First-principles data

Task: estimate the ωB97M-V//ωB97X-D3(BJ) result for gaseous MoH2Cl4 (name: tetrachlorodihydridomolybdenum).
Answer: Mo 4d character of the excess-electron orbital in the rearranged anion 70 %, Cl 3p character of the excess-electron orbital in the rearranged anion 22 %, H 1s character of the excess-electron orbital in the rearranged anion 6 % and √⟨r²⟩ for the orbital holding the added electron in the rearranged anion 1.6 Å